First-principles data

1. baddeleyite (zirconia), gallium-nitrogen pair (Ga_Zr–N_O), charge +3, spin 1/2, on the O site with 3 Zr at a mean 2.09 Å, about C1 symmetry, nucleus: Zr with 7 O at 2.03 to 2.43 Å, 3.44 Å from the atom with the most spin: DD-PBE0 on HSE06 geometries (remark: the isotropic part is numerically unsure by about 3 MHz; the isotropic part lacks core polarization) isotropic hyperfine parameter a for zirconium-91 -4.06 MHz